Simulation summary

r²SCAN+rVV10 predicts that SiHMe3 adsorbed on bare Mo(110) (adsorbed as the whole molecule, 0.89 per square nanometre) (remark: at best metastable, as a reacted form is lower in r2SCAN+rVV10) has a shortest H_ads–Mo_surf bond distance of 2.31 angstrom and a largest C-H bond length change upon adsorption of 0.022 angstrom.